Computed values

compound	system	method	remark	log₁₀ of the rate coefficient in cm³ molecule⁻¹ s⁻¹ at 100 °C in the high-pressure limit	log₁₀ of the rate coefficient in cm³ molecule⁻¹ s⁻¹ at 200 °C in the high-pressure limit	log₁₀ of the rate coefficient in cm³ molecule⁻¹ s⁻¹ at 300 °C in the high-pressure limit	log₁₀ of the rate coefficient in cm³ molecule⁻¹ s⁻¹ at 400 °C in the high-pressure limit
gas-phase reaction Si(CH3)3(OCH3) + Si(OCH3)(OSiH3)3 → Si(CH3)3(OSi(OSiH3)3) + CH3OCH3	second reactant: a molecular model of a methoxy group; surface modeled: silica	transition-state theory with Eckart tunneling on PW6B95-D3(BJ)//ωB97X-D3(BJ)	not checked against measurements	-59.1	-50.3	-44.5	-40.4